Computed values

With PBEsol on HSE06 geometries, we obtain for vanadium substituting for Al in alpha-Al2O3 (charge -1, spin 3/2, about C3 symmetry, nucleus: Al with 6 O at 1.81 to 1.98 Å, 3.52 Å from the atom with the most spin, mean of 3 alike) a quadrupole coupling eQVzz/h of ²⁷Al of -3.59 MHz and a net spin on the atom (in its Voronoi cell) of 0.003 electrons.

Calculations on the band of the O-H stretch of hydrogen-bonded OH bonded to Si (one mode per cell) at the reacting site after the step O-Si(SiCl3)Cl2* + H2O → O-Si(SiCl3)Cl(OH)* + HCl (earlier: Si2Cl6 binds at O-H and loses Cl as HCl; SiCl3 = trichlorosilyl) on a-InGaZnO4 with 6.9 surface OH sites per nm² (computational cell 1.2 nm² in area) with r2SCAN+rVV10 (remark: such values missed their lab check in r2SCAN+rVV10; one small patch, and a learned potential made the glass; the product may have lower forms; rough for a hydrogen-bonded group) yield an anharmonic wavenumber (Morse estimate) of 2793 cm-1.

Calculations on a Ga atom (bonded to 4 O at 1.82 to 1.93 Å) in Ga-Zn-O in the amorphous phase (Ga:Zn at. ratio 1:5) (defect-free quenched configuration #6) with DFT (r2SCAN) (remark: such values missed their lab check; a learned potential made the glass) yield a quadrupole coupling C_Q of ⁷¹Ga of 17.5 MHz and a field-gradient asymmetry η of 0.59.

With hybrid DFT (HSE06), we obtain for Al on C's site next to Sn on C's site in C (Fd-3m) (charge 0, spin 1/2, about Cs symmetry, nucleus: C with 4 C at 1.50 to 1.62 Å and 1 Al at 2.11 Å, 2.98 Å from the atom with the most spin, mean of 2 alike) a principal ¹³C hyperfine value (smallest in size) of -12.5 MHz, a principal ¹³C hyperfine value (middle in size) of -15.5 MHz, a principal ¹³C hyperfine value (largest in size) of -16.5 MHz and a core-polarization part of the isotropic ¹³C hyperfine coupling of 1.09 MHz.

Calculations on GaP (F-43m) with Se on 6.25% of the P sites (1.5×10²¹ cm⁻³) (periodic array of neutral dopants, at the undoped r2SCAN lattice, no spin-orbit coupling) with TASK on r2SCAN geometries (remark: not checked against measurements) yield an energy of the conduction valley at L relative to the band edge (undoped host) of 0.239 eV, a change on doping in the energy of the conduction valley at L relative to the band edge of 0.027 eV, an energy of the conduction valley at Γ relative to the band edge (undoped host) of 0.808 eV and a change on doping in the energy of the conduction valley at Γ relative to the band edge of -0.079 eV.

Calculations on a Ga atom (neighbours O at 1.82, 1.84, 1.86 and 1.87 Å; nearest metal Zn at 2.76 Å; 3.96 Å from the defect) at an O vacancy (charge +2; the missing O was bonded to 2 Ga and 1 Zn; nearest metals Zn at 2.2 Å, Ga at 2.4 Å, Ga at 2.9 Å, Zn at 3.3 Å and Ga at 3.3 Å) in Ga-Zn-O in the amorphous phase (Ga:Zn at. ratio 5:1) with LAK ΔSCF on r2SCAN geometries (remark: not checked against measurements; a learned potential made the glass; includes a lasting rearrangement of the glass; without the cell's charged background, about 0.2 eV higher per unit of positive charge) yield a core-level Ga 2p binding-energy shift (relative to its element's mean in the defect-free film) of 0.28 eV.

Calculations on Fe on Al's site in rhombohedral LaAlO3 (R-3c) (net spin 5 μB at charge 0 and 4 μB at charge -1) with HISS (remark: such values missed their lab check) yield a vertical emission energy if radiative (electron capture at charge 0) of 1.07 eV, a vertical photoionization energy (electron release from charge -1) of 3.25 eV, a vertical emission energy if radiative (hole capture at charge -1) of 2.90 eV and a vertical photoionization energy (hole release from charge 0) of 5.09 eV.

Calculations on the product complex of the gas-phase protolysis MoCp2Cl2 + HI → MoCp2ClI + HCl (spin singlet) with PBE0-D3(BJ)//ωB97X-D3(BJ) (remark: not checked against measurements) yield an enthalpy at 298 K relative to the separated reactants of -66.3 kJ/mol.